bare CoSi2(111), ending in a Si-Co-Si trilayer, surface Si atom (bonded to 3 Co and 3 Si, and to O of the adsorbate; 0.1 Å above the adsorbate-free surface's top heavy atom; one of 2 alike) beside intact adsorbed O2, coverage 0.91 per nm²; r2SCAN on r2SCAN+rVV10 geometries (remark: at best metastable, as a reacted form is lower; a bond of the surface opens); atoms-in-molecules (AIM) charge on Si in the ground state: 1.11 e; net Bader charge of the core-ionized silicon atom, core-hole charge included: 0.25 e; full span of initial-state Si 2p3/2 XPS shifts within the set of like atoms (highest − lowest): 0.33 eV
beta-silicon nitride in P6_3/m, No. 176, complex of substitutional boron on the silicon site and substitutional carbon on the nitrogen site, charge 0, on the N site with 3 Si at 1.73 Å, atom: Si with 3 N at 1.72 to 1.74 Å and 1 C at 1.89 Å, 1.9 Å from the defect; r2SCAN meta-GGA; QTAIM atomic charge of Si in the ground state: 3.00 e; defect-induced change in the Bader charge on silicon: -0.08 e
silicon (100) surface in the 2×1 reconstruction with one hydrogen atom bonded to each dimer atom, surface Si atom (bonded to 3 Si, and to Si of the adsorbate; level with the adsorbate-free surface's top heavy atom) beside the adsorbed product of the step Si-H* + SiPh(OMe)3 → Si-SiPh(OMe)2* + MeOH, at a coverage of 0.85/nm²; r2SCAN on r2SCAN+rVV10 geometries (remark: the product may have lower forms); atoms-in-molecules (AIM) charge on Si in the ground state: 0.07 e; net Bader charge of the core-ionized silicon atom, core-hole charge included: -1.50 e
α-cristobalite SiO2(101) with 2.4 OSiMe3 and 2.4 OH per nm², surface Si atom (bonded to O and 2 C, and to F of the adsorbate; 1.3 Å below the adsorbate-free surface's top heavy atom) beside reacted NF3 (split into CH3F2N (with CH3 from the slab, with no bond to the surface) and F (on Si)), coverage 0.61 per nm²; r2SCAN on r2SCAN+rVV10 geometries (remark: one of several forms of this termination; other products may be lower); atoms-in-molecules (AIM) charge on Si in the ground state: 3.02 e; net Bader charge of the core-ionized silicon atom, core-hole charge included: 2.56 e
bare NiSi(010), in the setting Pnma, whose b is the shortest axis, surface Si atom (bonded to H, 4 Ni and Si; 0.1 Å above the adsorbate-free surface's top heavy atom; one of 2 alike) beside reacted Si2H6 (split into H4Si2 (on Ni) and 2 × H (on Si)), coverage 0.89 per nm²; r2SCAN on r2SCAN+rVV10 geometries (remark: the thin slab distorts; the surface is metastable, as it has a lower form; other products may be lower); atoms-in-molecules (AIM) charge on Si in the ground state: 0.91 e; net Bader charge of the core-ionized silicon atom, core-hole charge included: 0.00 e; full span of initial-state Si 2p3/2 XPS shifts within the set of like atoms (highest − lowest): 0.25 eV
4H-silicon carbide, complex of substitutional oxygen on the carbon site and substitutional oxygen on the carbon site, 4H polytype, charge 0, on the C site with 4 Si at 1.88 to 1.90 Å, atom: Si with 1 O at 1.67 Å, 2 C at 1.87 to 1.89 Å and 1 Si at 2.33 Å, 1.6 Å from the defect; r2SCAN meta-GGA; QTAIM atomic charge of Si in the ground state: 1.89 e; defect-induced change in the Bader charge on silicon: -0.85 e
sinoite (disilicon dinitride oxide), complex of substitutional aluminum on the silicon site and a hydrogen interstitial defect, net charge 0 e; r2SCAN meta-GGA; net Bader charge of one silicon atom located 2.8 Å from the centre of the defect: 3.13 e; net Bader charge of one oxygen atom located 2.8 Å from the centre of the defect: -1.64 e; net Bader charge of one oxygen atom located 3.0 Å from the centre of the defect: -1.64 e; net Bader charge of one silicon atom located 3.0 Å from the centre of the defect: 3.12 e; net Bader charge of one nitrogen atom located 3.0 Å from the centre of the defect: -2.31 e; net Bader charge of one nitrogen atom located 3.2 Å from the centre of the defect: -2.31 e
clean monoclinic HfO2(-111) surface, Si atom (in H6NSi2; bonded to 3 H and N; one of 2 alike) of reacted trisilylamine (split into SiH3 (on O) and H6NSi2 (on Hf)), at a coverage of 0.76/nm²; r2SCAN on r2SCAN+rVV10 geometries (remark: other products may be lower); atoms-in-molecules (AIM) charge on Si in the ground state: 2.77 e; net Bader charge of the core-ionized silicon atom, core-hole charge included: 2.12 e; Bader electrons gained by the adsorbate upon core-hole creation (overestimates the charge transfer): 0.22
gaseous bis(trimethylsilyl)tellurium (Te(SiMe3)2), Si atom (bonded to 3 C and Te; one of 2 alike), in the isolated-molecule limit; r2SCAN on r2SCAN+rVV10 geometries; atoms-in-molecules (AIM) charge on Si in the ground state: 2.49 e; net Bader charge of the core-ionized silicon atom, core-hole charge included: 1.34 e